Simulation summary

## wurtzite MgTe (P63mc), (10-10) surface, 7.9 Å film
HSE06@PBE results
calculated Eg^dir: 3.291 eV
experimental value: bulk MgTe (β, wurtzite, P63mc): band gap 3.49 eV (direct)

## (010)-oriented ordered In0.75Ga0.25P0.5As0.5 surface (Cm), slab thickness = 4.2 Å
PBEsol results
calculated Eg^dir: 1.819 eV

## 4H-SnS2 (P63mc), freestanding sheet, number of layers: 4
PBE+D3 results
calculated Eg^dir: 1.501 eV
experimental value: bulk SnS2 (CdI2 type (C6), P-3m1): smallest direct gap 2.88 eV (direct transition, optical absorption)

## 1T-PtSe2, freestanding sheet, number of layers: 2
rev-vdW-DF2 results
calculated Eg^dir: 0.820 eV